Calculated properties

| compound | space group | method | net magnetization [μ_B/atom] |
|---|---|---|---|
| orthorhombic NaCoZrF<sub>7</sub> | Cmcm | PBE+U | 0.30 |